Calculated properties

At the PET-OMat-S (machine-learned potential) level, rhombohedral F6HgNi in R-3 shows a bulk modulus B of 26 GPa.

At the PBEsol level, rhombohedral CsH2KPt in R3m shows a bulk modulus B of 15 GPa.